First-principles data

| formula | case | method | remark | I$_{IR}$ per cell (E ⊥ surface) [km/mol] |
|---|---|---|---|---|
| amorphous SiO2 with 4.1 OH per nm² | band of the bend of OH bonded to Si (the 2nd highest in wavenumber of 3 such; one mode per cell) at the reacting site before the step O-H* + SiMe3(OMe) → O-SiMe2(OMe)* + CH4, 1.5 nm² cell | rev-vdW-DF2 | not checked against measurements; one small patch, and a learned potential made the glass | 0.2 |
| HfO$_2$($\bar{1}$11) (monoclinic, hydroxylated, terminal OH 2.3/nm², bridging OH 2.3/nm²) | band of the Mo-Cl stretch of Cl bonded to Mo (mixed with the Hf-O stretch of O bonded to Hf and Mo; Hf-O stretch of OH bonded to two Hf; 2 modes per cell) at the reacting site after the step O-H* + MoO2Cl2 → O-MoO2Cl* + HCl, 1.3 nm² cell | rev-vdW-DF2 | not checked against measurements; the product may have lower forms; less sure, as it couples to atoms that were held | 120 |
| hydroxylated (0001) surface of hexagonal La$_2$O$_3$ with 10.0 OH groups per square nanometer | band of the bend of OH bonded to three La (mixed with the bend of OH bonded to Hf and two La; the 3rd highest in wavenumber of 4 such; 6 modes per cell) at the reacting site before the step O-H* + O-HfCl3* → (O)2HfCl2* + HCl (earlier: HfCl4 binds at O-H and loses Cl as HCl), 1.2 nm² cell | r2SCAN+rVV10 | not checked against measurements; one of several forms of this termination | 8.8 |
| otherwise pristine 2×1-reconstructed silicon (001) surface | band of the antisymmetric Si-H stretch of SiH2 bonded to two Ge (one mode per cell) at the reacting site before the step SiH2* → SiH* + H* (bridging neighbouring atoms of two dimers in one row (Ge and Ge)), 2.4 nm² cell | r2SCAN+rVV10 | not checked against measurements | 28 |
| β-Si$_3$N$_4$(10$\bar{1}$0) covered with NH$_2$ (4.5 nm⁻²) and NH (4.5 nm⁻²) | band of the N-H stretch of hydrogen-bonded NH2 bonded to Hf and Si (one mode per cell) at the reacting site after the step N-H* + Hf(NMe2)4 → N-Hf(NMe2)3* + HNMe2, 1.3 nm² cell | r2SCAN+rVV10 | not checked against measurements; the product may have lower forms | 1.4 |
| hydroxylated ($\bar{1}$11) face of monoclinic-phase ZrO$_2$ with bridge-bonded OH at an areal density of 4.5 nm⁻² | band of the rock of CH3 bonded to Si (mixed with the antisymmetric Si-C stretch of CH3 bonded to Si; the lower in wavenumber of 2 such; 2 modes per cell) at the reacting site after the step O-H* + SiMe3(NMe2) → O-SiMe3* + HNMe2, 1.3 nm² cell | rev-vdW-DF2 | not checked against measurements; the product may have lower forms | 0.0 |
| amorphous InGaZnO$_4$ surface carrying 6.9 × 10¹⁴ OH/cm² | band of the skeletal bend at Si bonded to two C, N and O (mixed with the skeletal bend at N bonded to two C and Si; In-O stretch of OH bonded to Ga and In; one mode per cell) at the reacting site before the step O-H* + O-SiMe2(NMe2)* → (O)2SiMe2* + HNMe2 (earlier: SiMe2(NMe2)2 binds at O-H and loses NMe2 as HNMe2), 1.2 nm² cell | rev-vdW-DF2 | not checked against measurements; one small patch, and a learned potential made the glass; less sure, as it couples to atoms that were held | 7.5 |
| clean Ta(110) | band of the skeletal bend at CH bonded to two C and two Ta (mixed with the skeletal bend at Ta bonded to two C and 10 Ta; the higher in wavenumber of 2 such; one mode per cell) at the reacting site after the step RuCp2 → Ru(C5H5)* + C5H5*, 1.2 nm² cell | rev-vdW-DF2 | not checked against measurements; the product may have lower forms | 0.0 |
| clean Mo(110) | band of the wag of CH2 bonded to two Mo and O (one mode per cell) at the reacting site after the step OMe* → H2C=O* + H* (earlier: OMe is adsorbed alone), 1.1 nm² cell | r2SCAN+rVV10 | not checked against measurements; the product may have lower forms | 0.2 |
| (2×1)-reconstructed Ge(100) surface with each dimer atom capped by a single H | band of the wag of CH2 bonded to C and N (mixed with the umbrella of CH3 bonded to C; 3 modes per cell) at the reacting site after the step Ge-H* + Hf(NEtMe)4 → Ge-Hf(NEtMe)3* + HNEtMe, 1.3 nm² cell | r2SCAN+rVV10 | not checked against measurements; the product may have lower forms | 11 |
| Ru(0001) with 0.25 ML of O in hcp hollows, (2×2) | band of the up-and-down vibration of H bonded to three Ru (one mode per cell) at the reacting site after the step MeOH → OMe* + H* (MeOH dissociates at a bond to H), 1.0 nm² cell | rev-vdW-DF2 | not checked against measurements; the product may have lower forms | 0.8 |
| hydroxylated MgO(111), with 13.1 bridging OH per nm² | band of the O-H stretch of OH bonded to three Mg (9 modes per cell) at the reacting site before the step O-H* + Hf(NMe2)4 → O-Hf(NMe2)3* + HNMe2, 0.9 nm² cell | PBEsol | not checked against measurements | 20 |